First-principles data

1. MgNd2CoCd (P4/mmm): MVS (remark: doubtful) magnetic moment per atom 1.41 μ_B/atom
2. WMoRuRh (No. 99), 1/1 superlattice: WC (remark: doubtful: it includes the strain energy of another functional's geometry) formation energy from the elements -0.07 eV/atom